{"compound": "Mg4SiGeO8", "space_group": "Pmc21, orthorhombic", "method": "r2SCAN", "avg. distance from Ge to its 4 NNs [Å]": 1.760}
{"compound": "Nb5TaAs2P4", "space_group": "Cm, monoclinic", "system": "neutral interstitial O (O_i), relative to the pure elements, supercell of 36 atoms", "method": "SevenNet-l3i5 (machine-learned potential)", "ΔE_f [eV]": -1.3}
{"compound": "Sn2GeSi3N8", "space_group": "Cc", "method": "MACE-MPA-0 (machine-learned potential)", "isotropic shear modulus μ (Hill approximation) [GPa]": 66.91, "VRH Young's modulus [GPa]": 175.6, "max. Γ phonon freq. (computed cell) [cm-1]": 851.7, "mixing enthalpy with respect to Cc Ge3Si3N8 and Cc Sn3Si3N8 [meV/atom]": -18.45, "Poisson's ratio (Hill)": 0.312, "calculated Vickers hardness (empirical relation) [GPa]": 10.10}
{"compound": "AlInCu2Pt2Ti2", "space_group": "P-4m2, tetragonal", "system": "neutral antisite Ti on the Al sublattice (Ti_Al), relative to the pure elements, supercell of 32 atoms", "method": "r2SCAN+SOC", "remark": "doubtful: it includes the strain energy of another functional's geometry", "ΔE_f [eV]": 1.0}